Simulation summary

DFT-LDA predicts that the (11-20) facet of TiTaNbC3 (P3m1) (4.6-Å-thick slab) has a mean nearest-neighbour distance of 2.119 Å, a distance between the top and bottom atomic planes of the slab of 3.171 Å and a minimum interatomic distance of 2.062 Å.
DFT (PBE) predicts that the (100) facet of ordered InAs0.5Sb0.5 (Pmn2_1) (6.8-Å-thick slab) has a mean nearest-neighbour distance of 2.724 Å, a distance between the top and bottom atomic planes of the slab of 5.247 Å and a minimum interatomic distance of 2.658 Å.
DFT (PBEsol) gives the (100) facet of TiTaGe2Si2 (C2) (10.6-Å-thick slab) a mean nearest-neighbour distance of 2.558 Å, a distance between the top and bottom atomic planes of the slab of 8.986 Å and a minimum interatomic distance of 2.515 Å.
DFT (PBE) gives the (110) facet of Ta2W2Mo (I4mm) (6.8-Å-thick slab) a mean nearest-neighbour distance of 2.711 Å, a distance between the top and bottom atomic planes of the slab of 4.511 Å and a minimum interatomic distance of 2.638 Å.
DFT (PBEsol) gives the (010) facet of GeSc2Se2Te2 (Imm2) (11.4-Å-thick slab) a mean nearest-neighbour distance of 2.666 Å, a distance between the top and bottom atomic planes of the slab of 9.023 Å and a minimum interatomic distance of 2.583 Å.
DFT (PBE) predicts that the (100) facet of ordered Zr0.5Ti0.5Si (Pmn2_1) (7.5-Å-thick slab) has a mean nearest-neighbour distance of 2.506 Å, a distance between the top and bottom atomic planes of the slab of 5.752 Å and a minimum interatomic distance of 2.385 Å.
DFT (PBE) gives the (001) facet of MnP-type CrP (8.9-Å-thick slab) (remark: doubtful) a mean nearest-neighbour distance of 2.298 Å, a distance between the top and bottom atomic planes of the slab of 8.077 Å and a minimum interatomic distance of 2.274 Å.
DFT (PBEsol) gives a (10-10) thin film of ScAgGe (~8 Å thick, indexed on the ordered crystal's axes, outermost Ag replaced by Zn) a mean nearest-neighbour distance of 2.649 Å, a thickness t measured between outermost atomic centres of 6.157 Å and a first-neighbor distance from a substitutional site to the film's host atoms of 2.561 Å.